Computed values

- amorphous form of InGaZnO₄, In atom (neighbours O at 2.09, 2.10, 2.18, 2.18 and 2.21 Å; nearest metal Zn at 3.26 Å; 4.86 Å from the defect) at an O vacancy (charge +1; the missing O was bonded to 2 In and 1 Ga; nearest metals In at 2.1 Å, In at 2.2 Å, Ga at 3.0 Å, In at 3.2 Å and Ga at 3.5 Å): DFT (r2SCAN) (remark: a learned potential made the glass; it may ionize in a larger cell; this form is never the stable one in HSE06) local s spin magnetization inside the PAW sphere 0.008 electrons, p-electron spin moment of the atom within its PAW sphere 0.004 electrons, d-orbital spin population in the atom's PAW sphere 0.001 electrons